Computed values

According to LAK on r²SCAN geometries, an In atom (bonded to 6 O; 3.35 Å from the defect) at an O vacancy (charge +2; the missing O was bonded to 1 In and 2 Ga; nearest metals Ga at 1.6 Å, Ga at 2.1 Å, In at 2.3 Å, In at 3.3 Å and Zn at 3.6 Å) in amorphous InGaZnO4 quenched at 270 K/ps (remark: such values missed their lab check, which had only other elements; a learned potential made the glass; includes a lasting rearrangement of the glass) has a nuclear quadrupole interaction constant C_Q(¹¹⁵In) of 176 MHz.